At the r²SCAN+rVV10 level, the reaction BH3(g) → BH2* + H* (dissociative adsorption; BH2 goes to the C atom and H to the Si atom) at an atom of a step's edge and the lower terrace's nearest (bare C and bare Si) on H-covered 4H-SiC(0001) with bilayer steps, apart from the reacting sites (lateral cell area of 2.62 nm²) shows a zero-point vibrational contribution to the energy of reaction, with the separated reactants as the zero of energy and the product as the final state of 0.16 eV.
According to r²SCAN+rVV10, the reaction SiH2(g) + H* → SiH3* (insertion in a surface bond) at a surface Si atom on hydrogen-covered silicon (001) 2×1 surface (lateral cell area of 2.36 nm²) (remark: a structure isn't fully relaxed) has a zero-point vibrational contribution to the energy of reaction, with the separated reactants as the zero of energy and the product as the final state of 0.15 eV.
At the r²SCAN+rVV10 level, the reaction PH2* → PH* + H* (decomposition of an adsorbed fragment; the group's H moves to a surface Si atom that is two bonds from its site, and its P atom bonds to a surface Si atom that is two bonds from its site) at the two atoms of one dimer (Si-PH2 and Ge-H) on otherwise bare Si(001)-(2×1) (lateral cell area of 2.36 nm²) (remark: a bare dimer is flat rather than buckled in some state) shows a difference in zero-point energy between products and reactants (products minus reactants) of 0.00 eV.
At the r²SCAN+rVV10 level, the reaction O-SiMe2(NMe2)* + OH → O-SiMe2(OH)* + NMe2 (ligand's substitution by a radical; following O-H* + SiMe2(NMe2)2 → O-SiMe2(NMe2)* + HNMe2; the grafted Si is bonded to one O of the surface) on hydroxylated α-cristobalite SiO2(101) with 4.9 single silanols per nm² (lateral cell area of 1.63 nm²) shows a ΔZPE of reaction (separated reactants → separated products) of 0.12 eV.
According to r²SCAN+rVV10, the reaction GeH2(g) → GeH2* (addition to dangling bonds; the Ge atom bridges the two sites) at the two atoms of one dimer (bare Ge and bare Ge) on bare Ge(001)-2×1 surface (lateral cell area of 2.56 nm²) has a zero-point vibrational contribution to the energy of reaction, with the separated reactants as the zero of energy and the product as the final state of 0.13 eV.
At the r²SCAN+rVV10 level, the etch step *HfF4 + *O + HF(g) + H2O(g) → *HfF4-F + *O-H + H2O(g) (HF splitting its H-F bond over HfF4 and O, with H2O as the proton's relay) on fluorinated monoclinic HfO2(-111) surface at a F coverage of 18.3 nm⁻² (site with one Hf atom initially bonded to three O (1.96, 1.98, 2.22 Å) and four F (2.01, 2.05, 2.14, 2.34 Å), 1.31 nm² surface cell) (remark: other bonds change too; the surface is metastable, as it has a lower form) shows a ΔZPE of reaction (separated reactants → separated products) of 0.11 eV.
According to r²SCAN+rVV10, the etch step *GaCl + Cl2(g) → *GaCl-Cl + Cl (on 1 N) (Cl2 splitting its Cl-Cl bond; once the site has reacted with 1 Cl2) on adsorbate-free GaN(10-10) (A = 0.99 nm² per surface cell) (remark: other bonds change too; the product is barely a minimum; the product isn't quite the equation's) has a difference in zero-point vibrational energy between the product and the separated reactants of 0.03 eV.
At the r²SCAN+rVV10 level, the etch step *AlF3 + HCl(g) → *AlF3-Cl + H (on 1 O) (HCl splitting its H-Cl bond) on fluorinated α-Al2O3(1-102), with 8.2 terminal F and 8.2 bridging F per nm² (1.22 nm² cell) (remark: a surface atom is also pulled from its site; other bonds change too; the product isn't quite the equation's; the surface is metastable, as it has a lower form) shows a zero-point energy difference, product minus isolated reactants of 0.16 eV.